At the DFT-PBEsol level, HgCaI₂ (#166) (remark: doubtful: it relaxed to a cell whose proportions differ from the given one's by over 8%) shows a lowest optical phonon frequency at Γ (imaginary shown as negative) of 18.51 cm^-1.
At the PET-OMat-S (machine-learned potential) level, Ga₂CoIr (#123) shows a lowest optical phonon frequency at Γ (imaginary shown as negative) of 99.76 cm^-1.
According to DFT-r2SCAN, Cu₂PtCo (#99) has a lowest optical phonon frequency at Γ (imaginary shown as negative) of 107.0 cm^-1.
At the DFT-PBEsol level, Al₂In₂BAs₅ (#160) shows a lowest optical phonon frequency at Γ (imaginary shown as negative) of 33.10 cm^-1.
At the DFT-r2SCAN level, GaAu₂Mn (#225) shows a lowest optical phonon frequency at Γ (imaginary shown as negative) of 75.30 cm^-1.
At the PET-OMat-S (machine-learned potential) level, FeTaGe (#186) shows a lowest optical phonon frequency at Γ (imaginary shown as negative) of 102.8 cm^-1.
At the MACE-MPA-0 (machine-learned potential) level, Al₅Co₄Mn (#123) shows a lowest optical phonon frequency at Γ (imaginary shown as negative) of 99.02 cm^-1.
At the PET-MAD-S 1.6 (machine-learned potential) level, LaMg₂As₂ (#164) shows a lowest optical phonon frequency at Γ (imaginary shown as negative) of 107.7 cm^-1.
According to PET-OMat-S (machine-learned potential), HfTi4C5 (C2/m) has a lowest optical phonon frequency at Γ (imaginary shown as negative) of 173.8 cm^-1.
According to rev-vdW-DF2, TaNaOCl₄ (#12) has a lowest optical phonon frequency at Γ (imaginary shown as negative) of 19.41 cm^-1.
At the DFT-PBEsol level, Ga₄InAs₂Sb₃ (#160) shows a lowest optical phonon frequency at Γ (imaginary shown as negative) of 31.86 cm^-1.
According to EAM (force field), Al₃AgNi (#160) has a lowest optical phonon frequency at Γ (imaginary shown as negative) of 65.28 cm^-1.
According to DFT-PBEsol, FeSeO4 (Pmn21) (remark: not the ground state) has a lowest optical phonon frequency at Γ (imaginary shown as negative) of 82.19 cm^-1.
At the SevenNet-l3i5 (machine-learned potential) level, AlNiPdTi (#216) shows a lowest optical phonon frequency at Γ (imaginary shown as negative) of 47.85 cm^-1.
At the SevenNet-0 (machine-learned potential) level, InLaMgSr (#99) shows a lowest optical phonon frequency at Γ (imaginary shown as negative) of 63.61 cm^-1.
According to DFT-PBEsol, GaPd₂Sr₂ (#43) has a lowest optical phonon frequency at Γ (imaginary shown as negative) of 65.82 cm^-1.